Q: What does HSE06 give for Y on Hf's site next to interstitial Cu in monoclinic HfO2 (P21/c) (charge +1, spin 1/2, about C1 symmetry, nucleus: Hf with 7 O at 2.05 to 2.23 Å and 1 Cu at 2.55 Å, 2.55 Å from the atom with the most spin) (remark: hardly checked against measurements for such a metal; the isotropic part lacks core polarization)?
A: The ¹⁷⁷Hf HFC principal value Aii (lowest in magnitude) is -5.20 MHz, the intermediate-magnitude principal value of the ¹⁷⁷Hf hyperfine tensor is -5.56 MHz and the hafnium-177 hyperfine interaction tensor eigenvalue farthest from zero is -6.28 MHz.

Q: What does HSE06 give for an Al_Zr-F_O pair in ordered Hf0.5Zr0.5O2 (Pc) (polar orthorhombic phase, Hf and Zr in alternate (001) planes, charge -1, spin 1/2, on the O site with 1 Hf and 2 Zr at a mean 2.11 Å, about C1 symmetry, nucleus: Hf with 7 O at 2.06 to 2.28 Å, 3.57 Å from the atom with the most spin) (remark: hardly checked against measurements for such a metal; the isotropic part lacks core polarization)?
A: The ¹⁷⁷Hf HFC principal value Aii (lowest in magnitude) is 8.65 MHz, the intermediate-magnitude principal value of the ¹⁷⁷Hf hyperfine tensor is 9.19 MHz and the hafnium-177 hyperfine interaction tensor eigenvalue farthest from zero is 10.1 MHz.